Relaxed structures from a DFT study of a Ge vacancy near the interface of HfO2/SiO2 on Si0.75Ge0.25(001) strained to Si

They can include metastable forms and reference structures, such as a clean host or a free molecule. Learned potentials proposed many of the starting structures, and made any amorphous part.

A periodic cell (Ge21H4Hf33O130Si100), relaxed in r2SCAN:
288
Lattice="10.8885 0 0 0 10.8885 0 1.0626 -0.3853 38.1647" pbc="T T T"
O 2.89 2.776 0.064
Si 4.082 3.895 0.205
O 8.337 8.14 0.154
Si 9.495 9.284 0.22
Si 1.629 1.781 0.334
Si 2.016 7.098 0.299
Si 4.116 9.395 0.317
Si 7.23 6.986 0.422
Si 7.585 1.821 0.483
Si 9.228 3.61 0.531
Si 0.277 8.184 1.533
Ge 2.863 0.088 1.567
Si 5.725 2.787 1.571
Si 3.079 5.523 1.619
Si 8.561 0.072 1.674
Ge 5.611 8.166 1.684
Ge 0.17 2.808 1.844
Ge 8.309 5.393 1.78
Si 4.303 1.471 2.889
Si 9.863 6.774 2.95
Si 1.552 9.578 3.014
Ge 7.016 9.653 2.972
Ge 1.828 4.114 3.102
Si 4.333 6.773 3.133
Si 9.834 1.323 3.206
Si 6.897 4.079 3.159
Si 5.558 0.112 4.391
Si 8.355 2.711 4.437
Si 0.279 5.438 4.432
Ge 8.412 8.15 4.382
Si 2.914 8.194 4.38
Si 0.427 0.126 4.535
Si 5.435 5.256 4.55
Si 3.781 3.683 5.654
Si 6.969 1.372 5.763
Si 9.752 4.083 5.785
Si 6.936 6.723 5.781
Si 1.556 6.844 5.763
Si 4.268 9.559 5.777
Si 9.812 9.59 5.753
Si 1.871 1.652 5.878
Ge 8.352 -0.011 7.132
Ge 5.484 2.676 7.084
Ge 2.852 5.379 7.121
Si 8.372 5.451 7.146
Si 5.636 8.159 7.14
Si 2.967 0.052 7.203
Si 0.224 2.736 7.194
Ge 11.048 8.147 7.167
Si 9.725 1.356 8.519
Ge 6.92 4.095 8.476
Si 4.288 6.756 8.492
Si 6.996 9.502 8.54
Ge 1.545 9.56 8.539
Si 4.299 1.333 8.635
Si 1.496 4.115 8.604
Si 9.684 6.789 8.579
Si 5.693 -0.015 9.948
Si 11.013 -0.012 9.914
Ge 8.302 2.681 9.908
Si 2.926 2.776 9.913
Si 5.601 5.444 9.927
Ge 2.936 8.13 9.918
Si 8.335 8.164 9.94
Si 11.042 5.454 9.971
Si 1.527 1.378 11.136
Si 9.641 4.096 11.269
Si 1.531 6.8 11.328
Si 6.954 6.805 11.277
Si 4.347 9.515 11.27
Si 6.988 1.32 11.397
Si 4.286 4.096 11.359
Si 9.671 9.526 11.351
Ge 2.934 0.071 12.496
Ge 11.012 2.642 12.532
Si 2.947 5.517 12.7
Ge 8.293 5.453 12.696
Ge 5.65 8.159 12.747
Si 11.071 8.169 12.686
Si 8.318 -0.043 12.802
Si 5.639 2.71 12.759
Ge 1.525 4.054 13.872
Si 1.62 9.579 13.882
Si 4.26 1.306 14.065
Si 9.744 1.301 14.071
Si 9.713 6.829 14.072
Si 6.952 4.078 14.169
Si 4.205 6.888 14.191
Ge 7.005 9.5 14.343
Si 2.614 2.487 15.221
Si 10.89 5.194 15.229
Si 0.524 0.163 15.305
Si 8.685 2.949 15.326
Si 3.232 8.75 15.358
Si 5.028 10.399 15.398
Si 5.811 5.738 15.453
Si 8.228 7.812 15.626
O 1.546 1.363 15.747
O 9.79 4.085 15.803
O 7.038 6.729 15.887
H 0.772 5.807 16.332
O 3.046 3.294 16.564
O 8.157 2.174 16.667
O 11.166 10.233 16.712
H 5.271 -0.054 16.804
O 2.451 8.634 16.831
O 5.092 5.399 16.878
O 8.876 8.054 17.122
Si 1.252 9.349 17.686
O 6.463 3.542 18.049
Si 2.579 3.362 18.111
Si 7.845 2.704 18.164
O 1.054 3.958 18.228
O 10.015 5.892 18.164
Si 5.298 4.639 18.28
Si 9.766 7.481 18.363
O 11.196 8.235 18.383
O 2.667 1.881 18.729
O 9.214 3.45 18.656
O 3.811 4.196 18.791
Si 10.491 4.472 18.808
O 1.937 10.249 18.845
O 7.434 1.492 19.127
O 5.93 5.564 19.453
Si 2.05 0.746 19.682
O 8.988 7.727 19.795
O 11.441 1.273 20.051
O 6.656 10.064 20.146
Si 7.52 0.54 20.416
O 10.721 4.718 20.38
O 9.116 0.251 20.602
O 2.915 0.566 21.031
Si 6.379 5.18 20.964
Si 10.378 1.027 21.218
O 7.824 4.525 21.234
Si 9.189 7.984 21.388
Hf 5.991 8.792 21.477
O 5.279 4.148 21.599
O 6.377 6.653 21.669
O 10.361 8.945 21.744
O 7.064 1.208 21.807
O 3.246 5.75 21.826
Hf 9.71 4.457 21.989
O 4.139 8.224 22.042
O 10.021 2.41 22.063
O 9.316 6.573 22.241
O 7.85 8.564 22.218
O 2.845 3.134 22.326
O 1.541 7.687 22.314
Si 3.883 4.357 22.353
O 11.034 0.273 22.498
Si 3.006 7.177 22.532
O 5.383 10.271 22.738
Hf 3.14 1.026 22.942
O 11.285 4.807 23.305
Hf 0.685 9.227 23.285
O 2.577 9.949 23.449
Hf 7.575 6.63 23.494
Hf 6.571 0.843 23.695
O 4.894 1.95 23.742
O 1.584 1.805 23.893
O 3.834 4.592 24.011
O 6.463 5.002 23.98
Hf 10.429 1.533 24.12
O 8.853 4.858 24.112
O 8.402 1.974 24.168
O 3.34 7.201 24.207
O 5.872 7.61 24.198
Hf 1.838 3.821 24.333
Hf 4.43 9.188 24.288
O 11.455 7.823 24.822
Hf 10.424 6.027 24.893
O 8.724 7.447 24.947
O 10.631 10.595 24.896
Hf 5.033 5.917 25.145
O 6.215 10.141 25.053
O 3.71 0.328 25.218
Hf 7.496 3.6 25.172
O 10.995 3.066 25.419
O 1.374 5.474 25.625
O 6.573 1.666 25.704
Hf 4.534 2.193 25.877
O 2.71 3.005 26.06
O 5.581 4.005 26.092
Hf 2.149 7.31 26.171
O 3.71 8.765 26.191
O 6.694 6.268 26.483
O 3.753 6.017 26.669
O 8.599 9.765 26.682
O 9.786 5.992 26.768
Hf 6.815 -0.249 26.916
Hf 8.295 7.582 26.942
O 1.452 0.77 27.012
O 1.277 9.114 27.03
Hf 10.518 10.414 26.951
O 7.991 3.753 27.064
Hf 3.016 10.468 27.065
O 9.921 1.447 27.195
Hf 0.936 2.71 27.319
O 4.685 0.888 27.512
O 6.491 8.813 27.718
Hf 6.506 4.913 28.052
O 1.937 6.897 28.232
O 9.97 7.942 28.179
O 7.262 1.13 28.349
O 10.386 3.911 28.361
Hf 8.873 2.493 28.536
O 2.238 3.788 28.48
O 4.902 3.668 28.619
Hf 3.376 5.469 28.655
O 8.02 6.169 28.707
Hf 9.953 5.853 28.911
O 5.221 6.388 29.008
O 2.769 9.715 29.028
O 10.617 10.33 29.035
Hf 0.831 8.508 29.139
Hf 5.594 1.877 29.362
O 0.924 1.865 29.508
O 7.298 3.469 29.562
Hf 5.764 8.327 29.55
O 5.406 10.482 29.819
O 3.726 1.504 30.057
O 11.063 6.937 30.276
O 9.276 1.879 30.431
Hf 2.356 2.968 30.362
O 2.905 5.11 30.542
O 7.381 8.205 30.529
Hf 10.898 0.488 30.743
Hf 3.602 10.36 30.681
O 9.538 4.665 30.897
O 0.921 9.36 31.047
O 4.402 8.47 31.051
O 5.853 2.498 31.394
Hf 7.928 3.243 31.552
O 1.942 0.857 31.765
O 1.056 3.688 31.814
Si 10.577 4.505 32.115
Si 7.71 8.405 32.098
O 3.505 3.378 32.233
O 7.075 4.928 32.236
Hf 11.164 7.87 32.305
O 9.881 0.091 32.434
O 2.393 7.21 32.42
O 9.171 7.843 32.364
O 7.461 9.952 32.472
Hf 2.515 5.182 32.621
Si 4.834 2.592 32.669
O 7.81 1.707 32.788
O 11.235 5.815 32.782
O 6.5 7.59 32.915
O 3.203 9.834 32.861
O 4.261 1.109 33.038
Si 8.409 0.246 33.08
O 4.725 5.942 33.105
Hf 4.054 7.951 33.118
Si 2.744 0.474 33.152
O 9.759 3.591 33.218
Si 6.375 5.937 33.251
O 5.456 3.303 33.999
O 11.189 8.73 34.095
O 1.927 0.786 34.474
O 2.44 5.196 34.584
O 8.271 0.064 34.704
O 7.185 5.84 34.666
Si 9.987 3.443 34.878
O 3.41 7.615 34.974
O 11.515 2.897 35.217
O 8.8 2.511 35.418
O 9.641 4.92 35.424
O 9.252 7.477 35.407
O 3.501 2.54 35.479
Si 5.129 2.794 35.53
Si 10.752 8.144 35.527
Si 1.964 1.973 35.591
Si 8.489 6.063 35.623
Si 2.434 6.453 35.599
Si 7.828 1.238 35.721
O 6.214 1.566 35.691
O 11.812 6.976 35.876
O 5.461 3.813 36.76
O 10.818 9.211 36.784
O 1.863 1.301 37.062
O 2.846 5.898 37.072
O 7.884 5.986 37.13
O 8.193 0.768 37.216
H 5.853 9.594 37.292
H 10.779 3.716 37.39
O 4.046 7.945 37.979

A periodic cell (Ge21H4Hf33O130Si100, charge +1, net moment 1 μB), relaxed in r2SCAN:
288
Lattice="10.8885 0 0 0 10.8885 0 1.0626 -0.3853 38.1647" pbc="T T T"
O 2.932 2.77 0.115
Si 4.118 3.89 0.216
O 8.358 8.146 0.151
Si 9.527 9.276 0.196
Si 2.005 7.019 0.321
Si 4.09 9.377 0.274
Si 1.66 1.794 0.364
Si 7.256 6.986 0.39
Si 7.66 1.836 0.482
Si 9.358 3.613 0.59
Si 0.278 8.144 1.512
Ge 2.843 0.061 1.572
Si 8.591 0.067 1.648
Si 5.776 2.801 1.574
Ge 5.638 8.207 1.614
Ge 8.346 5.396 1.745
Si 3.125 5.484 1.683
Ge 0.275 2.777 1.979
Si 4.464 1.294 2.796
Si 9.858 6.776 2.948
Ge 7.043 9.649 2.938
Si 1.53 9.529 2.997
Si 6.945 4.107 3.142
Si 4.372 6.854 3.084
Si 9.812 1.296 3.213
Ge 1.936 4.143 3.328
Si 5.605 0.059 4.412
Si 8.357 2.718 4.429
Ge 8.389 8.129 4.364
Si 2.911 8.195 4.368
Si 5.581 5.436 4.482
Si 0.247 5.478 4.462
Si 0.258 10.829 4.51
Si 3.95 4.047 5.464
Si 6.956 1.398 5.749
Si 9.728 4.097 5.785
Si 6.982 6.794 5.808
Si 1.524 6.895 5.769
Si 4.259 9.546 5.77
Si 9.693 9.52 5.782
Si 1.547 1.343 5.856
Ge 5.409 2.725 6.973
Ge 8.306 0.011 7.143
Ge 2.847 5.443 7.093
Si 2.933 0.025 7.175
Si 11.063 2.722 7.172
Si 8.36 5.457 7.154
Si 5.622 8.179 7.152
Ge 11.006 8.154 7.189
Ge 6.865 4.106 8.438
Si 9.682 1.368 8.529
Si 1.5 4.105 8.539
Si 4.269 6.787 8.498
Ge 1.513 9.561 8.547
Si 4.243 1.379 8.56
Si 9.663 6.784 8.597
Si 6.963 9.526 8.553
Si 5.641 0.028 9.911
Si 10.984 0.002 9.913
Ge 8.248 2.697 9.895
Si 2.899 2.79 9.892
Si 11.04 5.437 9.941
Si 5.574 5.455 9.917
Ge 2.909 8.141 9.929
Si 8.309 8.176 9.94
Si 1.501 1.394 11.125
Si 9.614 4.104 11.247
Si 4.258 4.106 11.346
Si 1.506 6.792 11.318
Si 6.928 6.815 11.272
Si 4.318 9.547 11.256
Si 9.645 9.535 11.347
Si 6.943 1.334 11.385
Ge 2.903 0.091 12.492
Ge 10.979 2.651 12.521
Si 2.924 5.523 12.695
Ge 8.274 5.464 12.687
Ge 5.625 8.18 12.733
Si 11.047 8.171 12.674
Si 8.283 -0.032 12.788
Si 5.607 2.723 12.754
Ge 1.498 4.061 13.861
Si 1.595 9.585 13.867
Si 4.231 1.318 14.061
Si 9.713 1.307 14.057
Si 9.693 6.838 14.066
Si 6.929 4.087 14.161
Si 4.183 6.901 14.18
Ge 6.982 9.511 14.337
Si 2.584 2.497 15.217
Si 10.868 5.203 15.224
Si 0.494 0.164 15.294
Si 8.661 2.953 15.323
Si 3.206 8.76 15.349
Si 5.789 5.748 15.449
Si 5.003 10.41 15.39
Si 8.212 7.823 15.625
O 1.514 1.369 15.722
O 9.765 4.093 15.781
O 7.019 6.742 15.861
H 0.757 5.814 16.322
O 3.016 3.306 16.553
O 8.141 2.173 16.658
O 11.142 10.235 16.697
H 5.249 -0.042 16.794
O 2.424 8.64 16.813
O 5.075 5.412 16.872
O 8.856 8.057 17.117
Si 1.231 9.358 17.68
O 6.445 3.545 18.016
Si 2.559 3.369 18.109
O 10.003 5.898 18.149
Si 7.827 2.708 18.16
O 1.035 3.965 18.218
Si 5.286 4.643 18.275
Si 9.748 7.484 18.364
O 11.176 8.245 18.374
O 9.196 3.46 18.638
O 2.651 1.885 18.714
O 3.797 4.202 18.778
Si 10.473 4.479 18.806
O 1.927 10.259 18.826
O 7.413 1.501 19.125
O 5.927 5.558 19.447
Si 2.042 0.751 19.677
O 8.973 7.726 19.793
O 11.434 1.274 20.049
O 6.648 10.067 20.141
Si 7.511 0.543 20.413
O 10.705 4.724 20.374
O 9.109 0.257 20.585
O 2.912 0.567 21.02
Si 6.377 5.181 20.963
Si 10.369 1.027 21.215
O 7.822 4.522 21.227
Si 9.184 7.984 21.388
Hf 5.988 8.795 21.477
O 5.277 4.147 21.595
O 6.377 6.654 21.664
O 10.363 8.941 21.732
O 7.063 1.208 21.807
O 3.246 5.748 21.826
Hf 9.704 4.456 21.992
O 4.139 8.223 22.046
O 10.015 2.411 22.059
O 9.31 6.573 22.239
O 7.848 8.568 22.219
O 2.847 3.132 22.324
O 1.542 7.686 22.312
Si 3.884 4.356 22.354
O 11.018 0.269 22.495
Si 3.006 7.175 22.533
O 5.378 10.274 22.738
Hf 3.142 1.024 22.936
O 11.284 4.803 23.304
Hf 0.683 9.224 23.28
O 2.573 9.95 23.445
Hf 7.572 6.63 23.496
Hf 6.571 0.842 23.697
O 4.893 1.947 23.745
O 1.584 1.801 23.886
O 3.834 4.589 24.012
O 6.463 4.999 23.984
Hf 10.428 1.53 24.119
O 8.852 4.854 24.11
O 8.402 1.973 24.17
O 3.338 7.198 24.209
O 5.871 7.606 24.202
Hf 1.839 3.817 24.33
Hf 4.428 9.186 24.289
O 11.454 7.821 24.82
Hf 10.424 6.023 24.891
O 8.723 7.441 24.949
O 10.636 10.595 24.9
Hf 5.033 5.913 25.149
O 6.217 10.136 25.052
O 3.712 0.321 25.223
Hf 7.497 3.597 25.177
O 10.997 3.06 25.42
O 1.374 5.47 25.623
O 6.573 1.662 25.707
Hf 4.534 2.188 25.878
O 2.709 3.002 26.059
O 5.581 4.001 26.1
Hf 2.148 7.306 26.168
O 3.711 8.759 26.192
O 6.695 6.263 26.491
O 3.752 6.013 26.673
O 8.604 9.759 26.684
O 9.787 5.985 26.77
Hf 6.821 -0.256 26.914
Hf 8.297 7.575 26.945
O 1.458 0.767 27.024
O 1.28 9.11 27.032
Hf 10.523 10.411 26.951
O 7.992 3.745 27.071
Hf 3.022 10.463 27.067
O 9.927 1.443 27.2
Hf 0.94 2.707 27.316
O 4.685 0.887 27.519
O 6.496 8.81 27.725
Hf 6.508 4.907 28.06
O 1.931 6.886 28.231
O 9.976 7.934 28.182
O 7.264 1.12 28.354
O 10.39 3.902 28.367
Hf 8.875 2.485 28.536
O 2.243 3.783 28.486
O 4.904 3.662 28.637
Hf 3.379 5.468 28.655
O 8.027 6.159 28.716
Hf 9.961 5.848 28.908
O 5.223 6.387 29.014
O 2.781 9.697 29.028
O 10.625 10.323 29.043
Hf 0.839 8.504 29.135
Hf 5.596 1.863 29.366
O 0.936 1.859 29.53
O 7.301 3.457 29.57
Hf 5.773 8.326 29.558
O 5.401 10.47 29.829
O 3.731 1.49 30.078
O 11.067 6.938 30.284
O 9.28 1.866 30.437
Hf 2.371 2.965 30.364
O 2.906 5.115 30.548
O 7.394 8.215 30.539
Hf 10.909 0.483 30.748
Hf 3.594 10.344 30.69
O 9.553 4.65 30.91
O 0.956 9.356 31.048
O 4.414 8.461 31.071
O 5.871 2.472 31.41
Hf 7.941 3.23 31.549
O 1.954 0.845 31.799
O 1.078 3.681 31.828
Si 10.598 4.498 32.122
Si 7.727 8.411 32.106
O 3.531 3.381 32.234
O 7.088 4.917 32.23
Hf 11.183 7.862 32.292
O 9.9 0.084 32.449
O 2.413 7.207 32.442
O 9.19 7.855 32.378
O 7.474 9.955 32.498
Hf 2.534 5.178 32.619
Si 4.851 2.587 32.679
O 7.837 1.713 32.819
O 11.253 5.811 32.786
O 6.521 7.587 32.923
O 3.23 9.829 32.893
Si 8.431 0.247 33.093
O 4.27 1.119 33.086
O 4.747 5.936 33.115
Hf 4.076 7.946 33.129
Si 2.762 0.466 33.18
O 9.792 3.589 33.24
Si 6.398 5.933 33.243
O 5.468 3.305 34.014
O 11.24 8.71 34.097
O 1.959 0.773 34.52
O 2.454 5.176 34.593
O 8.3 0.07 34.725
O 7.23 5.828 34.653
Si 10.021 3.445 34.888
O 3.454 7.587 35.006
O 11.54 2.89 35.254
O 8.828 2.527 35.445
O 9.296 7.47 35.416
O 3.525 2.536 35.533
Si 5.152 2.797 35.539
O 9.688 4.918 35.457
Si 10.8 8.131 35.521
Si 1.987 1.971 35.618
Si 8.527 6.058 35.607
Si 2.47 6.426 35.61
Si 7.856 1.254 35.724
O 6.242 1.577 35.718
O 11.86 6.976 35.922
O 5.484 3.815 36.783
O 10.853 9.214 36.776
O 1.873 1.328 37.117
O 2.874 5.834 37.088
O 7.899 5.987 37.113
O 8.223 0.801 37.232
H 5.721 9.604 37.211
H 10.973 3.685 37.462
O 4.035 7.879 38.036

A periodic cell (Ge21H4Hf33O130Si100, charge +2), relaxed in r2SCAN:
288
Lattice="10.8885 0 0 0 10.8885 0 1.0626 -0.3853 38.1647" pbc="T T T"
O 2.94 2.759 0.134
Si 4.124 3.882 0.207
O 8.359 8.14 0.169
Si 9.532 9.265 0.186
Si 2 6.999 0.306
Si 4.096 9.352 0.256
Si 1.662 1.79 0.352
Si 7.259 6.974 0.381
Si 7.665 1.826 0.472
Si 9.36 3.607 0.584
Ge 2.839 0.041 1.549
Si 0.279 8.128 1.504
Si 8.601 0.058 1.64
Si 5.78 2.793 1.573
Ge 5.641 8.19 1.611
Ge 8.345 5.385 1.746
Si 3.13 5.474 1.676
Ge 0.277 2.767 1.977
Si 4.492 1.233 2.754
Si 9.857 6.769 2.943
Ge 7.05 9.639 2.922
Si 1.539 9.51 2.984
Si 6.948 4.094 3.144
Si 4.374 6.839 3.082
Si 9.814 1.29 3.21
Ge 1.927 4.151 3.322
Si 5.622 0.043 4.404
Si 8.365 2.71 4.436
Ge 8.389 8.126 4.353
Si 2.917 8.183 4.364
Si 5.577 5.418 4.484
Si 0.246 5.479 4.461
Si 0.274 10.818 4.494
Si 3.927 4.047 5.477
Si 6.953 1.4 5.747
Si 9.736 4.092 5.786
Si 6.989 6.782 5.8
Si 1.524 6.896 5.767
Si 4.279 9.527 5.756
Si 9.69 9.525 5.777
Si 1.528 1.284 5.91
Ge 5.41 2.736 6.976
Ge 8.305 0.012 7.144
Ge 2.842 5.45 7.099
Si 2.994 0.021 7.175
Si 11.069 2.715 7.185
Si 8.368 5.457 7.155
Si 5.635 8.171 7.15
Ge 11.011 8.162 7.178
Ge 6.862 4.123 8.441
Si 9.663 1.369 8.543
Si 1.504 4.11 8.544
Si 4.265 6.798 8.492
Ge 1.503 9.59 8.522
Si 4.259 1.393 8.574
Si 9.664 6.795 8.593
Si 6.962 9.528 8.553
Si 5.65 0.034 9.92
Si 10.987 0.014 9.92
Ge 8.241 2.705 9.904
Si 2.899 2.797 9.9
Si 11.042 5.446 9.939
Si 5.567 5.469 9.924
Ge 2.918 8.161 9.926
Si 8.313 8.183 9.941
Si 1.504 1.403 11.132
Si 9.615 4.117 11.245
Si 1.501 6.814 11.306
Si 6.928 6.825 11.272
Si 4.318 9.557 11.257
Si 6.938 1.344 11.397
Si 4.258 4.116 11.352
Si 9.642 9.543 11.35
Ge 2.905 0.1 12.507
Ge 10.976 2.66 12.533
Si 2.924 5.541 12.695
Ge 8.277 5.472 12.697
Ge 5.626 8.182 12.744
Si 11.045 8.18 12.68
Si 8.281 -0.024 12.792
Si 5.605 2.732 12.765
Ge 1.493 4.083 13.855
Si 1.594 9.591 13.87
Si 4.228 1.33 14.072
Si 9.709 1.313 14.06
Si 9.692 6.849 14.07
Si 6.93 4.097 14.165
Si 4.177 6.912 14.183
Ge 6.977 9.521 14.339
Si 2.578 2.514 15.227
Si 10.868 5.214 15.24
Si 0.489 0.171 15.305
Si 8.658 2.957 15.338
Si 3.203 8.773 15.364
Si 5.005 10.425 15.405
Si 5.785 5.754 15.463
Si 8.212 7.832 15.639
O 1.502 1.386 15.709
O 9.768 4.097 15.773
O 7.016 6.751 15.849
H 0.761 5.823 16.333
O 3.004 3.324 16.554
O 8.137 2.173 16.662
O 11.144 10.237 16.697
H 5.263 -0.027 16.805
O 2.419 8.646 16.816
O 5.067 5.424 16.876
O 8.856 8.065 17.12
Si 1.228 9.362 17.695
O 6.44 3.554 17.993
Si 2.55 3.379 18.12
O 9.995 5.901 18.139
Si 7.817 2.714 18.169
O 1.027 3.977 18.212
Si 5.284 4.649 18.284
Si 9.744 7.485 18.377
O 11.174 8.242 18.369
O 9.191 3.466 18.628
O 2.645 1.89 18.706
O 3.793 4.21 18.776
Si 10.465 4.486 18.815
O 1.925 10.27 18.826
O 7.393 1.511 19.128
O 5.932 5.561 19.445
Si 2.042 0.761 19.686
O 8.966 7.729 19.794
O 11.433 1.283 20.048
O 6.645 10.069 20.138
Si 7.506 0.545 20.416
O 10.7 4.735 20.375
O 9.108 0.268 20.565
O 2.918 0.574 21.019
Si 6.38 5.186 20.968
Si 10.363 1.033 21.213
O 7.824 4.523 21.217
Si 9.181 7.99 21.393
Hf 5.985 8.803 21.485
O 5.277 4.152 21.59
O 6.382 6.661 21.661
O 10.367 8.944 21.717
O 7.066 1.206 21.811
O 3.246 5.75 21.822
Hf 9.7 4.46 22.002
O 4.137 8.224 22.035
O 10.011 2.417 22.054
O 9.306 6.578 22.238
O 7.849 8.579 22.222
O 2.851 3.133 22.321
O 1.54 7.688 22.307
Si 3.884 4.359 22.354
O 11.006 0.271 22.492
Si 3.005 7.177 22.529
O 5.37 10.282 22.74
Hf 3.146 1.027 22.942
O 11.285 4.807 23.301
Hf 0.682 9.225 23.276
O 2.57 9.953 23.44
Hf 7.571 6.638 23.501
Hf 6.571 0.843 23.703
O 4.894 1.953 23.748
O 1.582 1.802 23.88
O 3.834 4.594 24.01
O 6.463 5.005 23.981
Hf 10.426 1.53 24.119
O 8.853 4.857 24.104
O 8.401 1.977 24.169
O 3.337 7.202 24.205
O 5.869 7.612 24.197
Hf 1.839 3.818 24.328
Hf 4.424 9.191 24.292
O 11.454 7.821 24.816
Hf 10.425 6.024 24.893
O 10.637 10.596 24.897
O 8.725 7.444 24.951
Hf 5.032 5.916 25.146
O 6.215 10.138 25.052
O 3.71 0.323 25.218
Hf 7.495 3.6 25.176
O 10.996 3.064 25.417
O 1.374 5.471 25.622
O 6.574 1.663 25.71
Hf 4.535 2.192 25.882
O 2.708 3.002 26.056
O 5.58 4.004 26.096
Hf 2.147 7.308 26.166
O 3.71 8.76 26.191
O 6.696 6.262 26.488
O 3.752 6.015 26.67
O 8.604 9.758 26.683
O 9.786 5.982 26.77
Hf 6.82 -0.259 26.916
Hf 8.296 7.576 26.946
Hf 10.522 10.411 26.948
O 1.456 0.768 27.024
O 1.277 9.11 27.03
O 7.99 3.744 27.07
Hf 3.02 10.464 27.066
O 9.926 1.444 27.196
Hf 0.938 2.708 27.311
O 4.683 0.885 27.519
O 6.499 8.804 27.726
Hf 6.506 4.907 28.057
O 1.927 6.884 28.229
O 9.974 7.931 28.183
O 7.263 1.116 28.354
O 10.388 3.9 28.368
Hf 8.873 2.483 28.533
O 2.242 3.78 28.484
O 4.902 3.655 28.631
Hf 3.375 5.467 28.649
O 8.025 6.156 28.716
Hf 9.959 5.846 28.905
O 5.22 6.382 29.013
O 2.778 9.694 29.025
O 10.624 10.322 29.042
Hf 0.838 8.503 29.131
Hf 5.595 1.859 29.362
O 0.935 1.856 29.532
O 7.298 3.453 29.569
Hf 5.774 8.32 29.557
O 5.397 10.461 29.824
O 3.732 1.484 30.082
O 11.064 6.936 30.286
O 9.275 1.862 30.437
Hf 2.372 2.96 30.359
O 2.906 5.113 30.546
O 7.394 8.21 30.541
Hf 10.907 0.48 30.745
Hf 3.591 10.337 30.685
O 9.55 4.643 30.914
O 0.958 9.353 31.046
O 4.414 8.455 31.074
O 5.873 2.463 31.41
Hf 7.94 3.223 31.544
O 1.954 0.841 31.802
O 1.08 3.678 31.826
Si 10.599 4.493 32.121
Si 7.726 8.409 32.107
O 3.533 3.378 32.233
O 7.089 4.911 32.233
Hf 11.18 7.857 32.28
O 2.411 7.204 32.444
O 9.188 7.854 32.387
O 9.902 0.079 32.45
O 7.471 9.953 32.5
Hf 2.534 5.175 32.608
Si 4.851 2.582 32.675
O 7.84 1.714 32.83
O 11.252 5.807 32.787
O 6.521 7.583 32.926
O 3.233 9.825 32.898
Si 8.432 0.243 33.09
O 4.269 1.119 33.1
O 4.747 5.931 33.116
Hf 4.077 7.942 33.122
Si 2.763 0.462 33.179
O 9.799 3.583 33.245
Si 6.397 5.93 33.239
O 5.468 3.301 34.014
O 11.248 8.7 34.096
O 1.962 0.768 34.524
O 2.448 5.162 34.59
O 8.305 0.063 34.727
O 7.229 5.824 34.654
Si 10.023 3.44 34.886
O 3.457 7.576 35.013
O 11.54 2.887 35.267
O 9.299 7.464 35.428
O 8.835 2.522 35.459
Si 5.154 2.79 35.532
O 9.69 4.911 35.465
Si 10.806 8.119 35.513
Si 1.989 1.97 35.612
O 3.529 2.532 35.552
Si 8.529 6.05 35.598
Si 2.47 6.415 35.598
Si 7.859 1.249 35.716
O 6.245 1.573 35.726
O 11.864 6.97 35.938
O 5.488 3.807 36.784
O 10.854 9.207 36.775
O 1.871 1.327 37.119
O 2.871 5.811 37.083
O 7.901 5.977 37.112
O 8.219 0.792 37.233
H 5.73 9.58 37.197
H 10.985 3.69 37.465
O 4.037 7.858 38.037
